Simulation summary

Crystal  Space group  Functional  Result
MnIr5Al4  P4/mmm, #123  r2SCAN  mean Bader basin volume (Mn) 9.5 Å³; mean Bader basin volume (Ir) 21.9 Å³; mean Bader basin volume (Al) 4.1 Å³
Mo3RuB3  Cmcm, #63  r2SCAN  mean Bader basin volume (Mo) 12.7 Å³; mean Bader basin volume (Ru) 14.2 Å³; mean Bader basin volume (B) 8.0 Å³
NaLiH2  R-3m, #166  r2SCAN  mean Bader basin volume (Na) 9.1 Å³; mean Bader basin volume (Li) 3.8 Å³; mean Bader basin volume (H) 15.4 Å³
TaCoGe  F-43m, #216  r2SCAN  mean Bader basin volume (Ta) 14.4 Å³; mean Bader basin volume (Co) 13.9 Å³; mean Bader basin volume (Ge) 17.2 Å³
IrInSn2  Cmcm, #63  r2SCAN  mean Bader basin volume (Ir) 23.6 Å³; mean Bader basin volume (In) 20.1 Å³; mean Bader basin volume (Sn) 21.2 Å³
TiNiAuZn  F-43m  r2SCAN  mean Bader basin volume (Ti) 9.7 Å³; mean Bader basin volume (Ni) 14.5 Å³; mean Bader basin volume (Au) 21.0 Å³; mean Bader basin volume (Zn) 12.1 Å³
Ca5Ir2  C2/c, #15  r2SCAN  mean Bader basin volume (Ca) 17.2 Å³; mean Bader basin volume (Ir) 52.7 Å³
YAgZnF6  P-31c, #163  r2SCAN  mean Bader basin volume (Ag) 20.7 Å³; mean Bader basin volume (Y) 12.8 Å³; mean Bader basin volume (Zn) 8.7 Å³; mean Bader basin volume (F) 15.5 Å³